harmonic transition-state theory on r2SCAN+rVV10//rev-vdW-DF2 gives HCOOH(ads) → CHOH(ads) + O(ads) on Ru(101̄5) with 2.2 nm⁻² of preadsorbed trimethylenemethane (1.35 nm² cell, tmm: trimethylenemethane) (remark: the same calculation in rev-vdW-DF2 missed its lab check on clean surfaces' barriers; the layer rearranges into a lower form than its reference; the layer has a lower arrangement that the search missed; counts from the reactant's rearranged layer; the search may have missed a lower arrangement of the layer) a log10 of the backward rate constant in site⁻¹ s⁻¹ at 300 °C and unit coverages of -1.4.